Simulation summary

otherwise hydrogen-terminated Ge(001) 2x1 surface, reaction GeH3Cl(g) → GeH3* + Cl* (dissociative adsorption) at the two atoms of one dimer (bare Ge and bare Ge), periodic surface cell, 2.56 nm²
functional: rev-vdW-DF2//r2SCAN+rVV10
remark: r2SCAN+rVV10 missed its lab check on barriers
E_a from the adsorbed state: 0.49 eV
E_TS − E(separated reactants): -0.08 eV
barrier for the reverse reaction: 1.60 eV
overall reaction barrier, maximum energy rise from any state to a subsequent state: 0.49 eV

amorphous SiO2 with 4.1 OH per nm², reaction O-H* + O-Si(OH)3* → (O)2Si(OH)2* + H2O (condensation; following O-H* + SiCl4 → O-SiCl3* + HCl and then O-SiCl3* + H2O → O-SiCl2(OH)* + HCl and then O-SiCl2(OH)* + H2O → O-SiCl(OH)2* + HCl and then O-SiCl(OH)2* + H2O → O-Si(OH)3* + HCl; the grafted Si is bonded to one O of the surface), 1.45 nm² cell
functional: HSE06-D3(BJ)//r2SCAN+rVV10 with a ωB97M-V cluster correction
remark: not checked against measurements; one patch of a glass that a learned potential made
forward barrier, largest rise from a minimum to a saddle point: 1.17 eV
ΔE‡_rev, largest minimum-to-saddle increase: 0.94 eV